Calculated properties

HSE06@PBE gives strontium disilicide (SrSi2) (space group #62) a calculated energy band gap of 0.99 eV. When SrSi2 (SrSi2 type, P4332) is measured, the band gap is 0.04 eV (thermal gap from carrier density at 180-300 K, Hall carrier density).
DFT (PBEsol) predicts that Ge2Ga2Te5 (space group #164) (-1.5% biaxial strain parallel to (0001)) (remark: doubtful) has a DOS within ~0.2 eV of EF of 0.392 states/eV per atom.